Task: estimate the DD-PBE0 on HSE06 geometries result for interstitial Os in diamond cubic Si in Fd-3m (charge 0, spin 1, about Td symmetry, nucleus: Si with 4 Si at 2.35 to 2.39 Å and 1 Os at 2.71 Å, 2.71 Å from the atom with the most spin, mean of 6 alike).
Answer: spin density integrated over the atom's Voronoi cell 0.018 electrons

Q: What does HSE06 hybrid DFT give for the B–O complex (B_Si–O_C) in 4H-carborundum (4H polytype, charge 0, spin 1/2, on the hexagonal site of C and the quasi-cubic site of Si, about Cs symmetry, nucleus: Si with 4 C at 1.88 to 1.92 Å, 2.63 Å from the atom with the most spin)?
A: The spin density integrated over the atom's Voronoi cell is 0.046 electrons, the net s-electron spin within the atom's projector augmented-wave sphere is 0.001 electrons, the p-projected spin magnetization within the atom's PAW sphere is 0.006 electrons and the d-orbital spin population in the atom's PAW sphere is 0.010 electrons.